DFT results

formula, case, theory, remark, ⁶⁷Zn C_Q [MHz]
InGaZnO4 in a low-density amorphous state at 5.53 g/cm³, "Zn atom (bonded to 4 O at 1.89 to 2.02 Å), defect-free, quenched sample 8", LAK on r²SCAN geometries, such values missed their lab check; a learned potential made the glass, -21.0